DFT results

We ran DFT-r2SCAN on ErNi3Al9 (space group No. 155) and found that its mean interband ε2 from 800 to 2500 nm is 18.